First-principles data

Within DFT-HSE06, the (010) surface of InAl2Sb3 (Cc) (20.0 Å film) is found to have a computed minimum direct band gap of 1.472 eV.

An osmium-for-ruthenium substitution in Ni2Rh5Ru (I4/mmm) (1-in-4 replacement) was studied in DFT-PBEsol, where its density of states within about 0.4 eV of the Fermi energy equals 1.507 states/eV per atom, its degree of spin polarisation around E_F equals -1.55 %, its cell spin magnetic moment equals 11.64 Bohr magnetons and its maximum spin magnetic moment on a single atom equals 0.640 Bohr magnetons.

Within DFT-PBEsol, a neutral vanadium-on-iridium antisite defect (next to 11 Ir and 1 V) in Ir8V (I4/mmm) (cell size N_atoms = 27) is found to have a density of states within about 0.4 eV of the Fermi energy of 0.912 states/eV per atom.

N4Ti4V(001) (I4/m) (t_film = 6.3 Å) was studied in DFT-PBEsol, where its density of states within about 0.2 eV of the Fermi energy equals 0.582 states/eV per atom, its degree of spin polarisation around E_F equals 10.18 % and its maximum spin magnetic moment on a single atom equals 0.638 Bohr magnetons.

A (001) film of CoPt (thickness ≈ 7 Å, Rh substituted for the outermost Pt) was studied in DFT (LDA) (remark: doubtful), where its density of states within about 0.2 eV of the Fermi energy equals 1.847 states/eV per atom.

Within vdW-DF-cx, Br2Cr(001) (P42/mnm) (t_film = 7.5 Å) is found to have an electron affinity of 5.09 eV.

Within DFT-PBEsol, a silicon-for-antimony substitution in AgCuSb (P4/nmm) (1-in-8 replacement) is found to have a density of states within about 0.4 eV of the Fermi energy of 0.313 states/eV per atom.

Within DFT-PBEsol, MnTi2Zr(110) (P4/mmm) (t_film = 8.5 Å) is found to have a work function Φ of 4.18 eV.

H2Al2TeSeO10 (C2) was studied in DFT-r2SCAN, where its computed electronic band gap equals 2.81 eV.

Within DFT-PBEsol, neutral interstitial hydrogen in Cs2F5KOZr (I4mm) (cell size N_atoms = 30) is found to have a cell spin magnetic moment of 0.999 Bohr magnetons and a maximum spin magnetic moment on a single atom of 0.568 Bohr magnetons.

Within DFT (LDA), AgAl5Ni4(110) (P4/mmm) (t_film = 4.1 Å) (remark: doubtful) is found to have a density of states within about 0.2 eV of the Fermi energy of 0.562 states/eV per atom.

Within vdW-DF3-opt1, CuRh3 (P-6m2) is found to have a density of states within about 0.4 eV of the Fermi energy of 1.472 states/eV per atom.